compound  space group  case  theory  result
ZrWFe2  P4/mmm, tetragonal  -  PBEsol+DMFT  largest paramagnetic-state d-shell local moment at long times 0.964 Bohr magnetons; largest instantaneous d-shell moment m_inst 1.936 Bohr magnetons; quasiparticle mass enhancement 2.304
Ru2Co3  C2/m, monoclinic  -  PBEsol+DMFT  largest paramagnetic-state d-shell local moment at long times 0.851 Bohr magnetons; largest instantaneous d-shell moment m_inst 1.645 Bohr magnetons; quasiparticle mass enhancement 1.965
VH  Cccm, orthorhombic  -  PBEsol+DMFT  largest paramagnetic-state d-shell local moment at long times 0.100 Bohr magnetons; largest instantaneous d-shell moment m_inst 1.819 Bohr magnetons; quasiparticle mass enhancement 1.260
LaMo2B2N  I4/mmm, tetragonal  -  PBEsol+DMFT  largest paramagnetic-state d-shell local moment at long times 0.077 Bohr magnetons; largest instantaneous d-shell moment m_inst 1.731 Bohr magnetons; quasiparticle mass enhancement 1.075
PtRuCuAl  P42/mmc  on the lattice of PtAgCuAl  PBEsol+DMFT  largest paramagnetic-state d-shell local moment at long times 0.534 Bohr magnetons; largest instantaneous d-shell moment m_inst 1.556 Bohr magnetons; quasiparticle mass enhancement 1.415
CaRuO3  Cmcm, orthorhombic  -  PBEsol+DMFT  largest paramagnetic-state d-shell local moment at long times 1.543 Bohr magnetons; largest instantaneous d-shell moment m_inst 1.979 Bohr magnetons
TiCo4Cu3  I4/mmm, tetragonal  lattice parameters set to TiCo4Al3 values  PBEsol+DMFT  largest paramagnetic-state d-shell local moment at long times 0.620 Bohr magnetons; largest instantaneous d-shell moment m_inst 1.615 Bohr magnetons; quasiparticle mass enhancement 1.993
Y3TiO  Pm-3m, cubic  lattice parameters set to Y3ZrO values  PBEsol+DMFT  largest paramagnetic-state d-shell local moment at long times 1.027 Bohr magnetons; largest instantaneous d-shell moment m_inst 1.891 Bohr magnetons; quasiparticle mass enhancement 1.500
Ru2C  Pnnm, orthorhombic  lattice parameters set to Co2C values  PBEsol+DMFT  largest paramagnetic-state d-shell local moment at long times 0.108 Bohr magnetons; largest instantaneous d-shell moment m_inst 1.539 Bohr magnetons; quasiparticle mass enhancement 1.148
NbWSe3Te  P3m1, trigonal  -  PBEsol+DMFT  largest paramagnetic-state d-shell local moment at long times 0.284 Bohr magnetons; largest instantaneous d-shell moment m_inst 1.735 Bohr magnetons; quasiparticle mass enhancement 1.150
MgTiGa2  P4/mmm, tetragonal  ε_[001] = +1.6%, uniaxial  PBEsol+DMFT  largest paramagnetic-state d-shell local moment at long times 0.246 Bohr magnetons; largest instantaneous d-shell moment m_inst 1.693 Bohr magnetons; quasiparticle mass enhancement 1.278
NiSi  Pmmn, orthorhombic  [001]–[010] shear strain: +3.38%  PBEsol+DMFT  largest paramagnetic-state d-shell local moment at long times 0.010 Bohr magnetons; largest instantaneous d-shell moment m_inst 0.967 Bohr magnetons; quasiparticle mass enhancement 1.112
IrRh2Pt  I4/mmm, tetragonal  -  PBEsol+DMFT  largest paramagnetic-state d-shell local moment at long times 0.130 Bohr magnetons; largest instantaneous d-shell moment m_inst 1.301 Bohr magnetons; quasiparticle mass enhancement 1.118
HfMo4Se10  P-3m1, trigonal  lattice parameters set to HfSn4Se10 values  PBEsol+DMFT  largest paramagnetic-state d-shell local moment at long times 1.487 Bohr magnetons; largest instantaneous d-shell moment m_inst 2.293 Bohr magnetons; quasiparticle mass enhancement 2.619
D022 VAl3  -  +0.5% biaxial strain parallel to (110)  PBEsol+DMFT  largest paramagnetic-state d-shell local moment at long times 0.155 Bohr magnetons; largest instantaneous d-shell moment m_inst 1.850 Bohr magnetons; quasiparticle mass enhancement 1.265
Sc2Rh6B  Fm-3m, cubic  -  PBEsol+DMFT  largest paramagnetic-state d-shell local moment at long times 0.083 Bohr magnetons; largest instantaneous d-shell moment m_inst 1.237 Bohr magnetons; quasiparticle mass enhancement 1.135
Cs2NaRhF6  Fm-3m, cubic  +1.5% biaxial strain parallel to (001)  PBEsol+DMFT  largest paramagnetic-state d-shell local moment at long times 0.022 Bohr magnetons; largest instantaneous d-shell moment m_inst 0.789 Bohr magnetons
Co2FeAl  Fm-3m  +0.75% uniaxial strain along [111]  PBEsol+DMFT  largest paramagnetic-state d-shell local moment at long times 2.569 Bohr magnetons; largest instantaneous d-shell moment m_inst 2.780 Bohr magnetons
ScZrRhCu  F-43m, cubic  at 12 GPa  PBEsol+DMFT  largest paramagnetic-state d-shell local moment at long times 0.007 Bohr magnetons; largest instantaneous d-shell moment m_inst 1.214 Bohr magnetons; quasiparticle mass enhancement 1.017
Na2NiPd2  C2/m, monoclinic  -  PBEsol+DMFT  largest paramagnetic-state d-shell local moment at long times 0.966 Bohr magnetons; largest instantaneous d-shell moment m_inst 1.044 Bohr magnetons
Cu2VTeS3  Cm, monoclinic  +0.75% biaxial strain parallel to (001)  PBEsol+DMFT  largest paramagnetic-state d-shell local moment at long times 0.066 Bohr magnetons; largest instantaneous d-shell moment m_inst 1.759 Bohr magnetons; quasiparticle mass enhancement 1.019
Ti4RhAg  P4/mmm, tetragonal  -  PBEsol+DMFT  largest paramagnetic-state d-shell local moment at long times 0.104 Bohr magnetons; largest instantaneous d-shell moment m_inst 1.678 Bohr magnetons; quasiparticle mass enhancement 1.157
ZrMoSe3Te  P3m1, trigonal  at 1 GPa  PBEsol+DMFT  largest paramagnetic-state d-shell local moment at long times 0.050 Bohr magnetons; largest instantaneous d-shell moment m_inst 1.789 Bohr magnetons; quasiparticle mass enhancement 1.002
SmNi2P2  Fmmm, orthorhombic  +2% biaxial strain parallel to (001)  PBEsol+DMFT  largest paramagnetic-state d-shell local moment at long times 0.022 Bohr magnetons; largest instantaneous d-shell moment m_inst 0.973 Bohr magnetons; quasiparticle mass enhancement 1.159
MgLaRu2Ge2  P4mm  -  PBEsol+DMFT  largest paramagnetic-state d-shell local moment at long times 0.059 Bohr magnetons; largest instantaneous d-shell moment m_inst 1.432 Bohr magnetons; quasiparticle mass enhancement 1.067
L12 Fe3Ga  Pm-3m  +3% shear strain between [001] and [110]  PBEsol+DMFT  largest paramagnetic-state d-shell local moment at long times 1.767 Bohr magnetons; largest instantaneous d-shell moment m_inst 2.319 Bohr magnetons
CoFI  P21/m, monoclinic  -  PBEsol+DMFT  largest paramagnetic-state d-shell local moment at long times 2.921 Bohr magnetons; largest instantaneous d-shell moment m_inst 2.936 Bohr magnetons
NbCu2  I4/mmm, tetragonal  -  PBEsol+DMFT  largest paramagnetic-state d-shell local moment at long times 0.137 Bohr magnetons; largest instantaneous d-shell moment m_inst 1.762 Bohr magnetons; quasiparticle mass enhancement 1.086
Cr3Si-type Mo3Al  -  -  PBEsol+DMFT  largest paramagnetic-state d-shell local moment at long times 0.036 Bohr magnetons; largest instantaneous d-shell moment m_inst 1.749 Bohr magnetons; quasiparticle mass enhancement 1.101
TiNb2Co  Imm2, orthorhombic  lattice parameters set to TiMo2Co values  PBEsol+DMFT  largest paramagnetic-state d-shell local moment at long times 0.352 Bohr magnetons; largest instantaneous d-shell moment m_inst 1.753 Bohr magnetons; quasiparticle mass enhancement 1.330
VFeCoGa  F-43m, cubic  -  PBEsol+DMFT  largest paramagnetic-state d-shell local moment at long times 0.579 Bohr magnetons; largest instantaneous d-shell moment m_inst 1.797 Bohr magnetons; quasiparticle mass enhancement 1.815
TiMo2AlC2 MAX phase  -  -  PBEsol+DMFT  largest paramagnetic-state d-shell local moment at long times 0.112 Bohr magnetons; largest instantaneous d-shell moment m_inst 1.742 Bohr magnetons; quasiparticle mass enhancement 1.117